When the reaction [C4H10O2Si]H* + MoCl5 → [C4H10O2Si]MoCl4* + HCl at a full inhibitor layer of butyltrihydroxysilane (bound by Si(nBu)(OH)3 + H* → SiC4H11O2* + H2O; 2.8 per nm²), less one molecule per cell, on a-SiO$_{2}$ with a surface OH coverage of 4.1 per nm² (1.45 nm² cell, gas at 10 Pa) is calculated with transition-state theory on r²SCAN+rVV10 (remark: not checked against measurements; an unconfirmed saddle; one patch of a glass that a learned potential made; the slab has a lower form; with estimated vibrations), the Arrhenius activation energy of the reaction from the adsorbed state (400 °C) is 1.14 eV, the log10 of the prefactor of the reaction from the adsorbed state in s⁻¹ (400 °C) is 14.6, the log10 of the rate constant of the reaction from the adsorbed state in s⁻¹ (400 °C) is 6.0 and the log10 of the reaction probability per collision (400 °C) is -2.4.